DFT results

## Tl2Ta3NbO11 [C2/c]
the Wannier-Mott model (on r²SCAN's masses and permittivity) results
remark: by the Wannier-Mott model
theoretical exciton binding energy Eb accounted for in the optical band gap: 0.20 eV